dibismuth tritelluride in C2/m, monoclinic / G0W0 from HSE06 with spin-orbit coupling / signed inversion gap at the G0W0 level (negative when bands are inverted) 0.27 eV / energy margin of the topological classification (G0W0) 0.27 eV